First-principles data

a free-standing (111) film of 5 cation layers cut from cubic P-43m ZrO2 (with 2 × (O replaced by NH) on each face per 45 Å² cell) was studied in r2SCAN on r2SCAN+rVV10 geometries (remark: not checked against measurements; the film left that phase as it relaxed, and what it became depends on the search; sensitive to the arrangement of H), where its magnitude of the vacuum potential step across the slab equals 0.00 eV. a 5-atom Sb cluster on Si(111), with one CH3 on each top Si atom (unreacted with the surface) was studied in PBEsol (remark: the same calculation in r2SCAN+rVV10 missed its lab check), where its energy of the heaped or upright form less the flat-lying form equals -0.84 eV. Within optB88-vdW//rev-vdW-DF2, the decomposition of adsorbed NO to N and O adatoms over nickel-terminated delta-Ni2Si(100) (lattice constants ordered b < a < c) (remark: the same calculation in rev-vdW-DF2 missed its lab check) is found to have an activation energy from the adsorbed reactant of 1.02 eV. CCC* + C* formation from the star isomer of C4* on the Si-terminated (10-12) surface of NbSi2 (star-C4: three bare carbon atoms around a fourth) was studied in optB88-vdW//rev-vdW-DF2 (remark: the same calculation in rev-vdW-DF2 missed its lab check; the surface itself rearranges), where its activation energy from the adsorbed reactant equals 0.85 eV. Within r2SCAN, an O atom (bonded to 3 In and 1 Zn at 2.14 to 2.26 Å) in amorphous In-Zn oxide (In:Zn = 1:5) (defect-free, quenched sample 2) (remark: such values missed their lab check; a learned potential made the glass) is found to have a C_Q(¹⁷O) of 3.30 MHz and an asymmetry parameter η of the electric field gradient tensor of 0.67. Within HSE06, the C_N substitutional defect in freestanding single-layer β-ZrNCl (remark: not checked against measurements) is found to have a formation energy when neutral (from graphite and N2 gas) of 4.29 eV. An H atom (neighbours Zn at 1.68 Å (which has 4 O), Ga at 1.99 Å (4 O); nearest O at 2.15 and 2.41 Å) with the most spin in its sphere at interstitial H (charge 0; as H on metal; nearest metals Zn at 1.7 Å, Ga at 2.0 Å, In at 2.9 Å, In at 3.0 Å and Ga at 3.2 Å) in amorphous multicomponent oxide with In, Ga and Zn cations in a mole ratio of 2:1:2 was studied in HSE06 on r2SCAN geometries (remark: a learned potential made the glass; the structure isn't a minimum in HSE06; this form is never the stable one in HSE06), where its isotropic ¹H HFCC equals 866 MHz, its principal ¹H hyperfine coupling constant of least magnitude equals 864 MHz, its ¹H A-tensor principal value (middle by absolute value) equals 867 MHz and its largest-magnitude eigenvalue of the ¹H hyperfine matrix equals 869 MHz. Within HSE06 ΔSCF on r2SCAN+rVV10 geometries, an O atom (bonded to C and Si, and to Si of the surface; O-C 1.44 Å, O-Si 1.92 Å, O-surface Si 1.75 Å) of intact adsorbed Si(nPr)(OMe)3 on dried a-SiO2 with strained, exposed Si atoms and 1.4 free OH groups per nm² (coverage 0.69 per nm²) (remark: not checked against measurements; one small patch, and a learned potential made the glass; the surface is metastable, as it has a lower form) is found to have a core-level O 1s binding-energy shift (relative to O bonded to C and Si in gaseous Si(nPr)(OMe)3) of 1.62 eV. Within RPBE + defect scattering theory, magnesium substituting for aluminum in Al3Nb [I4/mmm] (the 4d Al site, D022 structure) (remark: not checked against measurements; only the initial slope, as a whole at.% may add far less; may not be converged with the cell's size) is found to have a direction-averaged residual resistivity per atomic percent in the dilute limit of 15.8 μΩ cm per at.%. Within HSE06-D3(BJ)//r2SCAN+rVV10, the reaction B2H6(g) → BH3* + BH3(g) (dissociative adsorption; one BH3 stays on the Si atom) at the two atoms of one dimer (bare Si and bare Ge) on otherwise H-covered Si(001) with a (2×1) reconstruction (2.36 nm² cell) (remark: not checked against measurements) is found to have a reactant adsorption energy (negative if bound) of -0.42 eV, a reaction energy from separated reactants to separated products of 0.73 eV and an overall reaction energy at the best site found, separated reactants to separated products of 0.19 eV. Within PBE0-D3(BJ)//ωB97X-D3(BJ), the Pt(PF3) + PF3 dissociation channel of the isolated Pt(PF3)2 molecule (remark: not checked against measurements) is found to have a BDE at 0 K of 1.97 eV. Within transition-state theory on optB88-vdW//r2SCAN+rVV10, the reaction MoO2Cl2 → MoOCl2* + O* at a full inhibitor layer of pyridine (bound by pyridine → C5H4N* + ½ H2; 4.7 per nm²) on bare W(110) slab (1.48 nm² cell, gas at 10 Pa) (remark: not checked against measurements; from a constrained structure, not a true saddle; the inhibitors move aside, over an unknown barrier; the rate leaves out the wait in a deeper state, so may be far too fast; the top may be a constrained point on the way into the layer; with estimated vibrations) is found to have a base-10 logarithm of the reverse rate coefficient in s⁻¹ at 400 °C of 7.4. P42/nmc tetragonal HfO2, Dy on 18.8% of cation sites, compensating O vacancies on 4.69% of O sites (stress-free, one quasi-random Hf26Dy6O61 cell) was studied in r2SCAN+rVV10 (remark: this method missed its lab check; the polar phase is strongly distorted; the tetragonal cell is distorted, and is tetragonal only on average; nearer to cubic than to tetragonal), where its total energy relative to the ferroelectric orthorhombic phase (Pca21) equals -55.2 meV per formula unit. Within r2SCAN+rVV10, RuO4 adsorbed on the clean Rh(111) surface (coverage 1.01 per nm², intact) (remark: partly dissociated, with a bond stretched by over 18%; at best metastable, as a reacted form is lower in r2SCAN+rVV10) is found to have a min. d(Ru–Rh), adsorbate Ru to surface Rh of 2.40 Å, a min. d(O–Rh), adsorbate O to surface Rh of 2.02 Å and a largest Δr(Ru–O) upon adsorption of 0.372 Å. Within RPBE, the Al adatom on fcc Al(210) (in a larger cell of 180 sites, ideal cut) (remark: not checked against measurements; this ideal face wouldn't be stable in equilibrium) is found to have an E^f with respect to bulk of -0.02 eV. the gas-phase dissociative ionization e⁻ + BMe2(StBu) → BMe2⁺ + StBu + 2 e⁻ was studied in B2GP-PLYP-D3(BJ)//ωB97X-D3(BJ) (remark: not checked against measurements), where its thermochemical onset at 0 K equals 10.44 eV. Within DD-PBE0 on HSE06 geometries, interstitial H in cubic Y2O3 [Ia-3] (charge 0, spin 1/2, about C3 symmetry, nucleus: Y with 6 O at 2.26 to 2.33 Å and 1 H at 2.44 Å, 2.44 Å from the atom with the most spin, mean of 4 alike) (remark: this charge is never the stable one; the isotropic part lacks core polarization) is found to have a ⁸⁹Y isotropic hyperfine coupling constant of 7.98 MHz and an Y-89 axial HFCC b (A∥ = a_iso + 2b) of -0.32 MHz. Within HSE06 on r2SCAN+rVV10 geometries, planar-constrained hexagonal h-AlN with 41.7% of the cations replaced by Sc (clamped to the wurtzite phase's (0001) plane at 0% biaxial strain, one quasi-random Al28Sc20N48 cell) (remark: this method missed its lab check) is found to have a theoretical VBM–CBM gap (counting any defect levels) of 2.29 eV. Within PBEsol, lanthanum-doped HfO2 in the polar Pca2_1 phase, La on 6.25% of cation sites with compensating V_O on 1.56% of O sites (stress-free, one quasi-random Hf30La2O63 cell, single domain, axis 1 the long one and 3 along the polarization as counted from fluorite) (remark: not checked against measurements) is found to have a 33 component of the piezoelectric strain tensor d of -2.3 pm/V, a 31 component of the piezoelectric strain tensor d of -2.9 pm/V, a 32 component of the piezoelectric strain tensor d of -2.2 pm/V, a 15 component of the piezoelectric strain tensor d of -3.6 pm/V, a 24 component of the piezoelectric strain tensor d of 7.2 pm/V and a clamped-film piezoelectric coefficient d33,f along c of -3.93 pm/V. The reaction Ru(dmbd)(CO)3 → Ru(dmbd)(CO)2* + CO (Ru(dmbd)(CO)3 = tricarbonyl(2,3-dimethylbutadiene)ruthenium) on amorphous WO3 with an OH density of 4.1 nm⁻², as a model of native W oxide (1.46 nm² cell) was studied in rev-vdW-DF2//r2SCAN+rVV10 (remark: r2SCAN+rVV10 missed its lab check on barriers; a lower path may exist; one patch of a glass that a learned potential made), where its reaction barrier from the adsorbed state equals 1.63 eV and its transition-state energy relative to the separated reactants equals 0.93 eV. monoclinic (P21/c) HfO2 with Lu on 12.5% of the cation sites and compensating vacancies on 3.12% of the O sites (stress-free, one quasi-random Hf28Lu4O62 cell) was studied in HSE06 (remark: not checked against measurements), where its minimum pseudocubic lattice parameter equals 5.176 Å, its pseudocubic lattice parameter bpc, with apc ≤ bpc ≤ cpc equals 5.183 Å and its pseudocubic long-axis length equals 5.330 Å. Within transition-state theory on HSE06-D3(BJ)//r2SCAN+rVV10, the reaction O-H* + HfI4 → O-HfI3* + HI at a full inhibitor layer of butanethiol (bound by BuSH + OH* → C4H9S* + H2O; 3.3 per nm²), less one molecule per cell, on amorphous HfO2 film surface with an areal OH density of 6.7/nm² (1.19 nm² cell, gas at 10 Pa) (remark: not checked against measurements; an unconfirmed saddle; one patch of a glass that a learned potential made; with estimated vibrations) is found to have an Arrhenius activation energy Ea with the adsorbed state as initial state, T = 250 °C of 0.87 eV, a log10 k_fwd (k_fwd in s⁻¹, adsorbed reactant) at 250 °C of 4.7, a base-10 logarithm of the reverse rate coefficient in s⁻¹ at 250 °C of 11.2 and a log10 of the reactive uptake coefficient at 250 °C of 0.0. Within PBE0-D3(BJ), gaseous AlH2(SMe) is found to have a central-atom-to-ligand Al-H distance of 1.579 Å, a central-atom-to-ligand Al-S distance of 2.167 Å, an IAO charge on the central Al of 0.68 e and a QTAIM charge on the central Al of 2.22 e. Within r2SCAN+rVV10, SiH4 on InP(100) (2×2) with P dimers each bearing a single H (coverage 0.72 per nm², intact) is found to have a Bader charge on the adsorbate (net, positive for electron loss) of -0.02 e and a vacuum level shift ΔE_vac due to adsorption of -0.08 eV.